compound, case, functional, remark, harmonic wavenumber (intensity-weighted mean) [cm-1]
a-SiO2 (4.1 OH/nm²), "band of the bend of OH bonded to Si (mixed with the Si-O stretch of OH bonded to Si; motion of the slab's own bonds; the 3rd highest in wavenumber of 3 such; 2 modes per cell) at the reacting site before the step O-H* + SiH3(NiPr2) → O-SiH3* + HNiPr2, 1.5 nm² cell", rev-vdW-DF2, "such values missed their lab check in r2SCAN+rVV10; one small patch, and a learned potential made the glass", 846